DFT results

According to r2SCAN meta-GGA, Zr at an Al site of the [1-10] Σ9 (221) symmetric tilt grain boundary in NiAl with the CsCl structure (one solute per 0.74 nm² of boundary area) (remark: not checked against measurements) has a segregation energy from a substitutional site in bulk NiAl (negative if bound) (most stable site) of -1.17 eV.
At the r2SCAN meta-GGA level, Si in place of an interfacial Ni atom in the NiAl(110)/Ru(0001) coincidence cell (1 solute per 0.93 nm², 8:15 surface unit cell match, twist angle 30°, Ru strain -0.2% and -2.2%) (remark: not checked against measurements; an idealized interface, with no sites tried inside the Ru) shows a segregation energy from a substitutional site in bulk NiAl (negative if bound) (most stable site) of -1.97 eV.
At the r2SCAN meta-GGA level, Si replacing Al at the coincidence interface of NiAl(110) with O-terminated α-quartz SiO2(0001) (A = 1.74 nm² per solute, coincidence lattice of 15:8 surface meshes, azimuthal rotation 30°, SiO2 strained by 2.9% and 0.8%) (remark: not checked against measurements; an idealized interface, with no sites tried inside the SiO2; the partner has distorted) shows a segregation energy from a substitutional site in bulk NiAl (negative if bound) (most stable site) of -0.54 eV.
At the r2SCAN meta-GGA level, P-for-Al substitution at the CSL interface of NiAl(110) and 3C-SiC(111) (Si-terminated) (on the most strongly compressed Al site, 1.16 nm²/solute, 10:14 matched surface cells, rotated 10.9°, SiC strained by 1.4%/-0.6%) (remark: not checked against measurements; an idealized interface, with no sites tried inside the SiC) shows a segregation energy from a substitutional site in bulk NiAl (negative if bound) of -0.23 eV.